We ran PBEsol on a neutral Cd monovacancy (V_Cd) (next to 2 S and 2 Te) in ordered CdS0.75Te0.25 (space group P-4m2) (32-atom host supercell) (remark: doubtful: the moment doesn't fit the electron count, so bands are partly filled on this k-mesh) and found that its total spin magnetic moment of the cell is 0.693 Bohr magnetons and its maximum spin magnetic moment on a single atom is 0.145 Bohr magnetons.
When a neutral Ba monovacancy (V_Ba) (6-fold site) in Ba4N2HBr (space group R-3m) (32-atom host supercell) is calculated with r2SCAN, the total spin magnetic moment of the cell is 2 Bohr magnetons and the maximum spin magnetic moment on a single atom is 0.635 Bohr magnetons.
We ran r2SCAN on Mo incorporated on the Sc sublattice (Mo_Sc) (site 1 of 2) in scandium(III) sulfide (space group Fddd) (1/16 substitution) and found that its total spin magnetic moment of the cell is 3 Bohr magnetons and its maximum spin magnetic moment on a single atom is 2.072 Bohr magnetons.
We ran r2SCAN+rVV10 on W incorporated on the Ge sublattice (W_Ge) in GeAs2Te4 (space group R-3m) (1/4 substitution) (remark: doubtful: the moment doesn't fit the electron count, so bands are partly filled on this k-mesh) and found that its total spin magnetic moment of the cell is 3.34 Bohr magnetons and its maximum spin magnetic moment on a single atom is 2.002 Bohr magnetons.
We ran r2SCAN+rVV10 on N substituting for O (2-fold site) in NaBiHf2O6 (space group R3) (1 in 18) and found that its total spin magnetic moment of the cell is 1 Bohr magnetons and its maximum spin magnetic moment on a single atom is 0.497 Bohr magnetons.
We ran BLYP on Rh incorporated on the Si sublattice (Rh_Si) in ilmenite-type zinc metasilicate (1/8 substitution) and found that its total spin magnetic moment of the cell is 1 Bohr magnetons and its maximum spin magnetic moment on a single atom is 0.540 Bohr magnetons.
We ran r2SCAN+D3(BJ) on Au incorporated on the Cd sublattice (Au_Cd) in Na2CdGe2S6 (space group Cc) (1/4 substitution) and found that its total spin magnetic moment of the cell is 1 Bohr magnetons and its maximum spin magnetic moment on a single atom is 0.265 Bohr magnetons.
We ran LDA on a neutral H interstitial in ZrTiGe2O8 (space group Cm) (36-atom cell) (remark: doubtful: the moment doesn't fit the electron count, so bands are partly filled on this k-mesh) and found that its total spin magnetic moment of the cell is 0.817 Bohr magnetons and its maximum spin magnetic moment on a single atom is 0.550 Bohr magnetons.